Computed values

the Li6Zn2P(0001) surface (P-3m1, no. 164) was studied in r2SCAN, where its surface energy γ equals 0.62 J/m^2.
Within r2SCAN, the (113) surface of TaPt5Be (P4/mmm) is found to have a surface energy γ of 2.18 J/m^2.
Within r2SCAN+rVV10, the PbCdBr4(110) surface (P2/c, no. 13) is found to have a surface energy γ of 0.22 J/m^2.
The (10-11) surface of Ir3Be2Al (P-3m1) was studied in r2SCAN, where its surface energy γ equals 2.73 J/m^2.
Within r2SCAN+U, the double perovskite Sr2CoNbO6(311) surface (Fm-3m, no. 225) (NSP calculation) (remark: may be polar) is found to have a surface energy γ of 2.13 J/m^2.
the Pd3Al5(0001) surface (R-3m, no. 166) was studied in r2SCAN, where its surface energy γ equals 1.39 J/m^2.
the Hg2Cd2Te3Se(100) surface (Pmm2, no. 25) was studied in r2SCAN+rVV10, where its surface energy γ equals 0.32 J/m^2.
Within r2SCAN+rVV10, the RbScAl4CSe6(110) surface (F-43m, no. 216) (remark: may be polar) is found to have a surface energy γ of 0.90 J/m^2.
The (110) surface of MnCoNiGe (F-43m) was studied in r2SCAN, where its surface energy γ equals 1.66 J/m^2.
Within r2SCAN, the Zn3GeAs2S2(001) surface (P-4m2, no. 115) is found to have a surface energy γ of 0.68 J/m^2.
Within r2SCAN+rVV10, the (101) surface of SrPbTe2 (I41/amd) is found to have a surface energy γ of 0.50 J/m^2.
the MgHfAs2(01-13) surface (P3m1, no. 156) was studied in r2SCAN, where its surface energy γ equals 0.83 J/m^2.